zircon-type ZrSiO<sub>4</sub>, Al<sub>Si</sub> defect, charge +1, spin 1, about C2 symmetry, nucleus: O with 1 Si at 1.63 Å and 2 Zr at 2.15 to 2.28 Å, 2.78 Å from the atom with the most spin, mean of 2 alike; DD-PBE0 on HSE06 geometries (remark: a lower, rearranged state exists); isotropic ¹⁷O hyperfine coupling a -1.73 MHz; axial ¹⁷O hyperfine coupling b (A∥ = a + 2b) -2.19 MHz; quadrupole coupling eQVzz/h of ¹⁷O -2.55 MHz; net spin on the atom (in its Voronoi cell) 0.022 electrons